r²SCAN+rVV10 gives HfTeSe4 (C2/m) a computed 1L band gap of 1.23 eV and a computed monolayer band gap with spin-orbit coupling of 1.09 eV. HSE06 gives MnGeS3 (P21/c, No. 14) a computed 1L band gap of 2.94 eV. r²SCAN+rVV10 gives Sr6GaN (C2/m) a computed 1L band gap of 0.00 eV. r²SCAN+rVV10 gives TiNbSe4 (P2/m, No. 10) a computed 1L band gap of 0.00 eV. HSE06 gives Pb3Bi2Se2S4 (R-3m, No. 166) a computed 1L band gap of 1.12 eV. HSE06 gives NbSeS (R3m, No. 160) a computed 1L band gap of 0.72 eV. r²SCAN+rVV10 gives MgBi2 (Cmcm, No. 63) a computed 1L band gap of 0.00 eV. HSE06 gives Re2Se3S (P-1, No. 2) a computed 1L band gap of 1.89 eV. HSE06 gives SnO (Pmn21, No. 31) a computed 1L band gap of 3.38 eV. r²SCAN+rVV10 predicts that PtTe2F (C2/m) has a computed 1L band gap of 0.70 eV, a computed minimum direct band gap of the monolayer of 1.10 eV and a computed monolayer band gap with spin-orbit coupling of 0.51 eV. r²SCAN+rVV10 gives VTe2 (C2/m, No. 12) a computed 1L band gap of 0.00 eV. HSE06 gives VSbS4 (C2/m, No. 12) a computed 1L band gap of 1.52 eV. r²SCAN+rVV10 gives Ca2CdI6 (C2/m) a computed 1L band gap of 3.30 eV, a computed minimum direct band gap of the monolayer of 3.42 eV and a computed monolayer band gap with spin-orbit coupling of 3.03 eV. HSE06 predicts that CuCd3Cl8 (C2/m, No. 12) has a computed 1L band gap of 2.59 eV. HSE06 gives TiS2 (P63/mmc, No. 194) a computed 1L band gap of 0.79 eV. HSE06 gives UHI2 (R3m) a computed 1L band gap of 1.95 eV. HSE06 gives LiYI4 (P2/m, No. 10) a computed 1L band gap of 3.23 eV. HSE06 predicts that AgFe2Br6Cl2 (P-1) has a computed 1L band gap of 1.10 eV. HSE06 predicts that InGeS3 (P-31m, No. 162) has a computed 1L band gap of 2.67 eV. HSE06 gives GeS (Imm2, No. 44) a computed 1L band gap of 2.42 eV. HSE06 gives HfP2O6F2 (P-3m1, No. 164) a computed 1L band gap of 6.82 eV. HSE06 gives SrSnOSe (Pnma, No. 62) a computed 1L band gap of 2.85 eV. HSE06 predicts that PdTeICl (P-1, No. 2) has a computed 1L band gap of 1.58 eV. r²SCAN+rVV10 gives PrOI (P4/nmm) (remark: 4f levels left out) a computed 1L band gap of 4.22 eV and a computed minimum direct band gap of the monolayer of 4.58 eV. r²SCAN+rVV10 predicts that PdS2 (P21/c, No. 14) has a computed 1L band gap of 1.42 eV and a computed minimum direct band gap of the monolayer of 1.86 eV. r²SCAN+rVV10 predicts that TaNi2Te2S (P21/m, No. 11) has a computed 1L band gap of 0.00 eV. HSE06 gives SnGeSe2 (P21/m) a computed 1L band gap of 1.60 eV. HSE06 gives AgAsP2Se6 (R-3, No. 148) a computed 1L band gap of 2.24 eV. HSE06 predicts that C7H4AgNO2S2 (P21/c, No. 14) has a computed 1L band gap of 2.62 eV. HSE06 predicts that C8H12N2NiO4S2 (P21) has a computed 1L band gap of 5.13 eV. r²SCAN+rVV10 gives BiInSn2S5 (Cmc21, No. 36) a computed 1L band gap of 1.84 eV, a computed minimum direct band gap of the monolayer of 1.90 eV and a computed monolayer band gap with spin-orbit coupling of 1.53 eV. r²SCAN+rVV10 gives WSe2 (P-6m2, No. 187) a computed 1L band gap of 1.70 eV and a computed monolayer band gap with spin-orbit coupling of 1.41 eV.